Simulation summary

## the gas-phase dissociative electron attachment e⁻ + TaCl3(OiPr)2 → TaCl3(OiPr)⁻ + OiPr
B2GP-PLYP-D3(BJ)//ωB97X-D3(BJ) results
remark: not checked against measurements
thermochemical threshold energy at 0 K: 3.14 eV